Calculated properties

With BSE on r²SCAN, we obtain for tetragonal tin fluoride SnF4 in I4/mmm (element: F, site: F2) an E_CBM − E_peak for the first F K-edge XANES peak (BSE) of 2.6 eV and a F K-edge linear dichroism of 5.39 Mb.